According to HSE06 hybrid DFT, Zr3Al2 in P42/mnm (r2SCAN structure) has a resistivity–mean free path product for transport along a, constant-λ approximation of 22.6 ×10⁻¹⁶ Ω m², a ρ₀λ product along c (constant mean free path approximation) of 11.7 ×10⁻¹⁶ Ω m² and a ρ×λ figure of merit (constant mean free path, from the isotropic average of the conductivity tensor) of 17.2 ×10⁻¹⁶ Ω m².
According to HSE06 hybrid DFT, Mo on Ga's site in wurtzite GaN in P63mc (net spin 1 μB at charge +2 and 2 μB at charge +1) (remark: such energies were too low in their lab check) has an Eem^vert (e⁻ capture, initial q = +2) of 1.32 eV, a vertical electron photoionization energy of the defect in charge state +1 of 2.58 eV, a vertical emission energy for radiative hole capture at charge state +1 of 0.63 eV and a vertical excitation energy from the VBM to the defect level, initial charge state +2 of 1.89 eV.
At the r2SCAN-D4//ωB97X-D3(BJ) level, the gas-phase dissociative ionization e⁻ + W(NtBu)2(NMe2) → W(NtBu)2⁺ + NMe2 + 2 e⁻ (remark: not checked against measurements) shows a 0 K thermochemical threshold energy of 10.30 eV.
At the r2SCAN ΔSCF on r2SCAN+rVV10 geometries level, an O atom (in ClMoO2; bonded to Mo; accepting an H bond from N; one of 2 alike) of the adsorbed product of the step N-H* + MoO2Cl2 → N-MoO2Cl* + HCl on AlN(10-10), with one NH2 on each top Al and one H on each top N (coverage 1.08 per nm²) (remark: its lab check passed, but had no case like this; the product may have lower forms) shows an EB(O 1s) (adsorbate-free surface E_vac = 0, calibrated to one experimental line) of 534.31 eV.
At the ωB97M-V without VV10//ωB97X-D3(BJ) level, gaseous SiMe3Br (name: bromotrimethylsilane) (remark: not checked against measurements) shows a mean static electronic polarizability ⟨α⟩ of 12.8 Å³.
At the rev-vdW-DF2//r2SCAN+rVV10 level, the reaction [CH3S]* + MoCl5 → Cl* + [CH3S]MoCl4 at a full inhibitor layer of methanethiol (bound by MeSH → CH3S* + ½ H2; 6.2 per nm²) on bare TiN(100) (1.78 nm² cell) (remark: not checked against measurements; from a constrained structure, not a true saddle) shows a transition-state energy referenced to the reactants at infinite separation of -0.13 eV.
At the r2SCAN+rVV10 level, a free-standing (100) film of 6 cation layers cut from antipolar orthorhombic (Pbca) HfO2 (indexed on a 10.0 × 5.2 × 5.0 Å cell, 1×2 cell, bare) (remark: not checked against measurements) shows a mean cation–O bond length for 2-coordinate O at the surface of 1.98 Å, an average Bader charge of surface O_2c of -1.23 e, a mean cation–O bond length for 3-coordinate O at the surface of 2.15 Å, an average Bader charge of surface O_3c of -1.37 e, a mean cation–O bond length for 4-coordinate O at the surface of 2.20 Å and an average Bader charge of surface O_4c of -1.35 e.
At the LAK on r2SCAN geometries level, an O atom (neighbours Zn at 1.95 Å (which has 4 O), Ga at 1.97 Å (6 O), Zn at 2.03 Å (4 O), In at 2.24 Å (6 O); 2.54 Å from the defect) at interstitial H (charge 0; as H on metal; nearest metals Zn at 2.0 Å, Zn at 2.1 Å, Ga at 2.8 Å, Zn at 2.9 Å and Ga at 3.0 Å) in amorphous In-Ga-Zn oxide (In:Ga:Zn = 2:2:1) (remark: a learned potential made the glass; this form is never the stable one in HSE06) shows a local s spin magnetization inside the PAW sphere of 0.004 electrons and an on-site p spin magnetisation within the PAW radius of 0.051 electrons.